Computed values

When wurtzite Al0.75Sc0.25N doped with 12.5% B on the cation sites (0 GPa, Al30Sc12B6N48 quasirandom supercell, single configuration) is calculated with r2SCAN+rVV10 (remark: the same calculation in HSE06 missed its lab check), the computed band-gap energy (counting any defect levels) is 2.43 eV.
We ran HSE06 on r2SCAN+rVV10 geometries on polar orthorhombic (Pca21) HfO2 with Ti on 6.25% of the cation sites (clamped to the polar phase's (001) plane at +3% biaxial strain, in its own lowest orientation, one quasi-random Hf30Ti2O64 cell) (remark: not checked against measurements) and found that its computed band-gap energy (counting any defect levels) is 4.79 eV.
When Pca2₁ ZrO2 with Y on 6.25% and Nb on 6.25% of the cation sites (0 GPa, Zr28Y2Nb2O64 quasirandom supercell, single configuration) is calculated with HSE06 on r2SCAN+rVV10 geometries (remark: not checked against measurements), the computed band-gap energy (counting any defect levels) is 4.69 eV.
When rock salt AlN with B on 16.7% of the cation sites (stress-free, one quasi-random Al40B8N48 cell) is calculated with r2SCAN (remark: the same calculation in HSE06 missed its lab check), the computed band-gap energy (counting any defect levels) is 3.85 eV.
We ran HSE06 on polar orthorhombic (Pca21) ZrO2 with Nb on 12.5% of the cation sites and N on 6.25% of the anion sites (stress-free, one quasi-random Zr28Nb4O60N4 cell) (remark: not checked against measurements) and found that its computed band-gap energy (counting any defect levels) is 4.01 eV.
We ran HSE06 on r2SCAN+rVV10 geometries on planar-constrained hexagonal h-AlN with 16.7% of the cations replaced by Y (on a wurtzite-phase (0001) template at +3% epitaxial strain, single quasirandom Al40Y8N48 supercell) (remark: this method missed its lab check) and found that its computed band-gap energy (counting any defect levels) is 3.18 eV.
We ran LDA on Gd-substituted polar orthorhombic HfO2 with Gd on 6.25% of cation sites and 1.56% of the O sites vacant to compensate it ((111) film, +1% biaxial strain, one Hf30Gd2O63 SQS) (remark: not checked against measurements; 4f levels left out) and found that its computed band-gap energy (counting any defect levels) is 3.39 eV.
We ran HSE06 on r2SCAN+rVV10 geometries on wurtzite AlN with Mg on 33.3% of the cation sites and V on 16.7% of the cation sites (stress-free, one quasi-random Al24Mg16V8N48 cell) (remark: this method missed its lab check) and found that its computed band-gap energy (counting any defect levels) is 1.50 eV.
When antipolar orthorhombic (Pbca) HfO2 where Mo fills 12.5% and charge-compensating vacancies fill 6.25% of the cation sites (0 GPa, Hf26Mo4O64 quasirandom supercell, single configuration) is calculated with PBEsol (remark: not checked against measurements), the computed band-gap energy (counting any defect levels) is 1.68 eV.
We ran r2SCAN+rVV10 on monoclinic (P21/c) HfO2 with Ce on 12.5% of the cation sites (clamped to the polar phase's (111) plane at +2% biaxial strain, in its own lowest orientation, one quasi-random Hf28Ce4O64 cell) (remark: not checked against measurements) and found that its computed band-gap energy (counting any defect levels) is 2.52 eV.
We ran HSE06 on r2SCAN+rVV10 geometries on Pca2_1 Hf0.5Zr0.5O2:(Gd,Ce) with 6.25% Gd and 3.12% Ce on the cation sublattice and 1.56% charge-compensating V_O on the O sublattice (all stresses relaxed to zero, one SQS model Zr15Hf14Gd2CeO63, homogeneous (not domain-wall) switching with polar and spacer layers swapped) (remark: 4f levels left out) and found that its computed band-gap energy (at the transition state) is 3.87 eV.
When rhombohedral CdZrO3 (space group R3c, No. 161) is calculated with HSE06 on r2SCAN+rVV10 geometries, the computed band-gap energy is 4.23 eV.
We ran rev-vdW-DF2 with spin-orbit coupling on single-layer PtS2 on top of polar single-layer α-In2Se3 (2×2 PtS2 on the tetrahedral side of a √3×√3 polar layer strained to match, 30° twist, P toward PtS2) (remark: not checked against measurements) and found that its computed band-gap energy is 0.69 eV.
When zinc blende AlN with Zn on 12.5% of the cation sites and Zr on 12.5% of the cation sites (stress-free, one quasi-random Al36Zn6Zr6N48 cell) is calculated with HSE06 on r2SCAN+rVV10 geometries (remark: this method missed its lab check), the computed band-gap energy (counting any defect levels) is 3.05 eV.
We ran HSE06 on r2SCAN+rVV10 geometries on ZrO2 with the monoclinic P21/c structure, Ba acceptors on 3.12% of the cation sublattice, O-site vacancies (1.56%) providing charge compensation (εxx = εyy = +1% referred to the polar phase's (111) plane, this phase's own lowest-energy orientation, one SQS realization, Zr31BaO63) (remark: not checked against measurements) and found that its computed band-gap energy (counting any defect levels) is 5.31 eV.
We ran r2SCAN on wurtzite ZnO doped with 66.7% Mg on the cation sites ((0001) film, +2% biaxial strain, one Mg32Zn16O48 SQS) (remark: the same calculation in HSE06 missed its lab check) and found that its computed band-gap energy (counting any defect levels) is 2.87 eV.
When vacancy-compensated Ti-doped Zn0.67Mg0.33O in the layered hexagonal phase, kept flat, with 2.08% Ti and 2.08% vacancies per cation site (0 GPa, Zn30Mg16TiO48 quasirandom supercell, single configuration) is calculated with r2SCAN (remark: the same calculation in HSE06 missed its lab check), the computed band-gap energy (counting any defect levels) is 1.95 eV.
We ran HSE06 on r2SCAN+rVV10 geometries on Hf0.5Zr0.5O2 with the monoclinic P21/c structure, Sr acceptors on 6.25% of the cation sublattice, O-site vacancies (3.12%) providing charge compensation (εxx = εyy = +2% referred to the polar phase's (111) plane, this phase's own lowest-energy orientation, one SQS realization, Hf15Zr15Sr2O62) (remark: not checked against measurements) and found that its computed band-gap energy (counting any defect levels) is 5.28 eV.
We ran rev-vdW-DF2 with spin-orbit coupling on a 3-layer stack of InSe in AbbA BccB CbbC stacking (anion positions in capital letters, lowest atomic plane first) (remark: not checked against measurements) and found that its computed band-gap energy is 0.71 eV.
When antipolar orthorhombic (Pbca) Hf0.5Zr0.5O2 with Si on 6.25% of the cation sites (clamped to the polar phase's (001) plane at -1% biaxial strain, in its own lowest orientation, one quasi-random Hf15Zr15Si2O64 cell) is calculated with r2SCAN (remark: not checked against measurements), the computed band-gap energy (counting any defect levels) is 4.13 eV.
We ran r2SCAN+rVV10 on the 180° polarization domain wall on (21-30) in wurtzite-structure SiC (IDB* wall with one kink per 2.5 unit cells, moving by kink propagation) (remark: not checked against measurements; small changes of the gap are unreliable) and found that its computed band-gap energy (of a single domain, on the supercell's k-mesh) is 2.66 eV, its computed band-gap energy (with the walls, on the supercell's k-mesh) is 2.73 eV, its E_VBM − E_VBM(single domain) is 0.02 eV and its conduction band minimum relative to that of a single domain is 0.08 eV.
When tetragonal (P42/nmc) ZrO2 with Ni on 9.38% of the cation sites and compensating vacancies on 4.69% of the O sites (stress-free, one quasi-random Zr29Ni3O61 cell) is calculated with r2SCAN+rVV10 (remark: not checked against measurements), the computed band-gap energy (counting any defect levels) is 2.22 eV.
We ran HSE06 on r2SCAN+rVV10 geometries on hexagonal wurtzite Al0.67Sc0.33N with a cation-site Ca fraction of 2.08% and an anion-site O fraction of 2.08% (0 GPa, Al31Sc16CaN47O quasirandom supercell, single configuration) (remark: this method missed its lab check) and found that its computed band-gap energy (counting any defect levels) is 4.63 eV.
We ran HSE06 on r2SCAN+rVV10 geometries on P21/c ZrO2 co-doped with 12.5% La and 6.25% Ce on the cation sublattice, charge-compensated by vacancies on 3.12% of O sites (0 GPa, Zr26La4Ce2O62 quasirandom supercell, single configuration) (remark: not checked against measurements) and found that its computed band-gap energy (counting any defect levels) is 3.80 eV.